When InAlB2Sb3P (Pmm2) is calculated with BLYP (remark: doubtful: it includes the strain energy of another functional's geometry), the energy of mixing from InAlB2P4 and InAlB2Sb4 in the Pmm2 structure is 29.05 meV/atom.